{"compound": "trigonal SrCd₂As₂", "space_group": "P-3m1", "method": "HSE06 with spin-orbit coupling", "ΔEg (smallest vertical gap minus band gap, HSE06 with SOC) [eV]": 0.00, "decrease in the HSE06 bandgap on including SOC [eV]": 0.11}
{"compound": "rocksalt SrTe", "method": "HSE06 with spin-orbit coupling", "ΔEg (smallest vertical gap minus band gap, HSE06 with SOC) [eV]": 0.85, "decrease in the HSE06 bandgap on including SOC [eV]": 0.30}
{"compound": "cubic GaAs", "method": "HSE06 with spin-orbit coupling", "ΔEg (smallest vertical gap minus band gap, HSE06 with SOC) [eV]": 0.00, "decrease in the HSE06 bandgap on including SOC [eV]": 0.12}
{"compound": "wurtzite-stannite Cu₂CdSiS₄", "method": "HSE06 with spin-orbit coupling", "ΔEg (smallest vertical gap minus band gap, HSE06 with SOC) [eV]": 0.00, "decrease in the HSE06 bandgap on including SOC [eV]": 0.01}